Simulation summary

| formula | case | theory | remark | ionization energy [eV] |
|---|---|---|---|---|
| TiSe2 | 2D slab, 2L, parallel orientation, Se eclipsing Se | PBE+D3(BJ) | - | 5.95 |
| PbCl2 | 2D slab | DFT (r2SCAN) | - | 7.67 |
| BiSbSe3 | 2D slab | HSE06+D3(BJ) | doubtful | 5.98 |
| WS2 | 2D slab | DFT (LDA) | - | 5.95 |
| SnSb2Te4 | sheet, two layers, turned 180°, Te over Te | DFT (PBE) | - | 4.81 |
| Ga2SeS | sheet, two layers, parallel, S over Ga | HSE06@PBE | doubtful | 5.87 |
| MoSeTe | sheet | revPBE | doubtful | 5.40 |
| WSSe | 2D slab, parallel bilayer, S-on-Se stacking | HSE06@PBE | doubtful | 4.61 |
| Zn2PI | 2D slab, 2L, parallel orientation, I eclipsing I | PBE+D3 | doubtful | 4.41 |
| SbBiSeTe2 | 2D slab, bilayer, 180° twist, Te on top of Se | r2SCAN+rVV10 | doubtful | 5.09 |
| InGaSSe | 2D slab | r2SCAN+D3(BJ) | doubtful | 6.07 |
| Bi2SeTe2 | 2D slab, bilayer, 180° twist, Te on top of Se | HSE06@PBE | doubtful | 6.01 |